PBEsol ΔSCF on r2SCAN geometries predicts that F on O's site next to Ti on Hf's site in monoclinic HfO2 [P21/c] (charge +1, on the O site with 3 Hf at 2.04 to 2.14 Å, atom: F with 1 Ti at 2.14 Å, 2 Hf at 2.18 to 2.27 Å and 6 O at 2.48 to 2.76 Å, part of the defect) (remark: such values missed their lab check, which had only other elements) has a core-level F 1s binding-energy shift (relative to F on O's site at charge +1) of -0.49 eV.